- CuGaCl4 in I-4: LDA (remark: doubtful: it relaxed to a cell whose proportions differ from the given one's by over 8%) mean electron mass 0.43 electron masses
- ordered Mg$_{0.25}$Cd$_{0.75}$Se$_{0.25}$S$_{0.25}$Te$_{0.5}$ in Pm: r2SCAN mean electron mass 0.14 electron masses
- Li$_2$AgSO$_4$F in P$\bar{4}$2m: BLYP mean electron mass 0.50 electron masses
- Sn$_3$S$_4$Se$_2$ in Cm: HSE06+D3(BJ) (remark: doubtful) mean electron mass 0.34 electron masses
- ordered Cd$_{0.125}$Hg$_{0.125}$Zn$_{0.75}$Se in P3m1: AK13 mean electron mass 0.23 electron masses
- rock-salt sodium bromide, +1% uniaxial strain along [110]: LDA mean electron mass 0.29 electron masses
- Zn$_4$SeS$_3$Br$_4$ in P1: PBEsol mean electron mass 0.38 electron masses
- Cd$_2$Al$_2$O$_5$ in Ima2: r2SCAN mean electron mass 0.29 electron masses
- RbCdP in P6$_3$/mmc: r2SCAN mean electron mass 0.08 electron masses
- GaSb$_2$BP$_4$ in Pm: r2SCAN (remark: doubtful) mean electron mass 0.34 electron masses
- sodium antimonite in C2/c: PBEsol mean electron mass 0.40 electron masses
- CsCuCdTe$_2$ in Cmme: AK13 (remark: doubtful) mean electron mass 0.66 electron masses
- Ba$_5$Bi$_2$O$_2$ in P4/mmm: r2SCAN mean electron mass 0.22 electron masses
- Pb3Ge3S2Se2Te2 in Cm: r2SCAN mean electron mass 0.31 electron masses
- CsSbTe2 in R3m: r2SCAN mean electron mass 0.16 electron masses
- KTaAs$_2$ in I$\bar{4}$2d: r2SCAN mean electron mass 0.75 electron masses
- LiTiPdAl in F-43m: mTASK mean electron mass 3.00 electron masses
- ordered Cd$_{0.5}$Hg$_{0.25}$Mg$_{0.25}$Se in Pmm2: PBEsol mean electron mass 0.06 electron masses
- BaGa$_2$Se$_2$Te$_2$ in Cccm: vdW-DF3-opt1 mean electron mass 0.31 electron masses
- Fr2CuAgTiS4 in C222: r2SCAN mean electron mass 0.93 electron masses
- Cs$_3$Ag$_2$AuCl$_6$ in C2/m: BEEF-vdW mean electron mass 0.67 electron masses
- Tl2HfZrS4Cl2 in Pm: r2SCAN (remark: doubtful) mean electron mass 0.94 electron masses
- ZnAlPO in Pca2$_1$: r2SCAN mean electron mass 0.26 electron masses
- Ca$_2$MgS$_3$ in Immm: rev-vdW-DF2 (remark: doubtful) mean electron mass 0.44 electron masses